Computed values

crystal	symmetry	case	theory	result
Te20O41	P1	-	r2SCAN meta-GGA	hole self-trapping energy 1.27 eV; single-particle level of the hole polaron measured from the VBM 2.56 eV
MoSi2P4	R3m	-	r2SCAN meta-GGA	modulus of rigidity 30 GPa; Young's modulus 72 GPa
SrZn15SnGe15Sb32	P-4	-	HSEsol	volume per atom 28.8 Å³ per atom
NbInSi	P4/nmm	-	r2SCAN meta-GGA	volume per atom 18.7 Å³ per atom
CsAlTe2	I-42d	-	r2SCAN+rVV10	formation energy from the elements -0.94 eV/atom
W3PoTe12O48	P-1	-	r2SCANh	calculated E_g (with SOC) 2.65 eV
TiCo5	P4/mmm	(001) slab	r2SCAN meta-GGA	surface energy σ 2.40 J m⁻²
L12 FePd3	-	(221) slab	r2SCAN meta-GGA	surface energy σ 1.79 J m⁻²
Rb2Au	P42/mnm	-	r2SCAN meta-GGA	modulus of rigidity 2 GPa; Young's modulus 6 GPa
BaLaHf2N4	P4mm	-	r2SCAN meta-GGA	bulk modulus B_0 126 GPa
Gd2IrO6	P2/c	-	HSE06 hybrid DFT	calculated bandgap 1.94 eV
Ni2Cu2Zn3Sn	R-3m	-	HSE06 hybrid DFT	calculated bandgap 0.00 eV
TaV3Te2	C2/m	-	GGA-PBEsol	modulus of rigidity 62 GPa; Young's modulus 158 GPa
Cd2Au2O7	Fd-3m	-	HSE06 hybrid DFT	calculated direct band gap 1.25 eV
KAgF2	R-3m	-	r2SCAN meta-GGA	modulus of rigidity 9 GPa; Young's modulus 27 GPa
CsSbO2	C2/c	-	r2SCAN+rVV10	magnetic moment per atom 0.00 μB per atom